Within r2SCAN+rVV10, a single Ta adatom on Au(111) under 3% of biaxial tension (remark: a lower site may have been missed; the adatom is metastable, as it's lower once it enters or rearranges the surface) is found to have a shortest distance to an Au atom at the most stable adsorption site of 2.49 Å, a h$_{ad}$ at the global-minimum site (zero at the clean surface's outermost atom) of 1.40 Å, a net Bader charge at the lowest-energy adsorption site of 1.39 e and an unsigned Hirshfeld spin moment of the adatom in its ground-state adsorption site of 1.05 μ_B.